First-principles data

Compound & Space group & Case & Functional & Remark & Result \\
\hline
AgFO & C2/m, no. 12 & - & r2SCAN-L & - & density of electronic states g(E) within roughly 0.2 eV on either side of the Fermi level 0.780 states/eV per atom \\
ScZn$_{6}$Zr$_{2}$ & - & film, in (10$\bar{1}$0) orientation,, film thickness ca. 13 Å, Miller–Bravais indices {11-20} in the underlying hexagonal lattice & DFT (LDA) & - & density of electronic states g(E) within roughly 0.2 eV on either side of the Fermi level 0.996 states/eV per atom \\
Ga$_{5}$La$_{4}$Y (101) & P4/mmm, no. 123 & 10.8 Å slab & DFT-r2SCAN & - & density of electronic states g(E) within roughly 0.2 eV on either side of the Fermi level 0.738 states/eV per atom \\
AlRh$_{2}$Ta & P4/mmm, no. 123 & - & DFT-r2SCAN & - & density of electronic states g(E) within roughly 0.2 eV on either side of the Fermi level 0.479 states/eV per atom; average Fermi velocity 6.178 10⁵ m/s \\
TiIr8 & I4/mmm & (110) surface, 11.5 Å film & DFT-r2SCAN & - & density of electronic states g(E) within roughly 0.2 eV on either side of the Fermi level 1.187 states/eV per atom \\
CHfNbSn (10$\bar{1}$0) & P6$_{3}$mc, no. 186 & 8.4 Å slab & DFT-r2SCAN & - & density of electronic states g(E) within roughly 0.2 eV on either side of the Fermi level 0.661 states/eV per atom \\
CoFeMn$_{2}$ (11$\bar{2}$0) & R3m, no. 160 & 3.6 Å slab & DFT-PBEsol & doubtful: the cells may be in different spin or electronic states, so their differences needn't come from the stated change & density of electronic states g(E) within roughly 0.2 eV on either side of the Fermi level 1.098 states/eV per atom; near-E$_{F}$ spin polarization 0.73 % \\
Al$_{3}$Ru$_{5}$Ti$_{2}$ (110) & P2/m, no. 10 & 5.5 Å slab & DFT-r2SCAN & - & density of electronic states g(E) within roughly 0.2 eV on either side of the Fermi level 0.640 states/eV per atom \\